DFT results

With RPBE, we obtain for substitutional B_Si at the coincidence-site interface of C54-structure TiSi2(001) with wurtzite-structure AlN(000-1) terminated by N (solute coverage of one atom per 0.79 nm², surface unit cells matched 4:9, relative rotation 0.1°, 2.5% and 1.9% strain on AlN, a < b < c setting) (remark: the same calculation in r2SCAN missed its lab check; an idealized interface, with no sites tried inside the AlN; a lower, rearranged form isn't counted; the conductor would break within itself first; the fracture surfaces are metastable) a Rice-Wang change in the work of separation per solute atom (negative if embrittling) (solute on the TiSi2 fracture surface) of -0.18 eV.
With r²SCAN, we obtain for the Li–Fe complex (Li(Ga)–Fe(Ga)) in GaN (gallium mononitride) (charge state -2, Cs symmetry) a mean distance from Li to 4 N neighbours (for the defect's Li) of 2.029 Å and a net spin moment of 5 μB.